We ran DFT (r2SCAN) on a Ga atom (bonded to 5 O; 3.96 Å from the defect) (the higher in shift of 2 such) at an O vacancy (charge +2; the missing O was bonded to 4 In; nearest metals In at 2.2 Å, In at 2.4 Å, In at 2.6 Å, In at 2.7 Å and In at 3.5 Å) in amorphous oxide of In and Ga in the atomic ratio 2:1 (remark: not checked against measurements; a learned potential made the glass; without the cell's charged background, about 0.2 eV higher per unit of positive charge; with the core hole its sign may differ) and found that its initial-state contribution to the Ga 1s binding energy shift from the average over Ga atoms in the defect-free film is 0.24 eV and its initial-state contribution to the Ga 1s binding energy shift, referenced to the same atom with no defect present is 0.24 eV.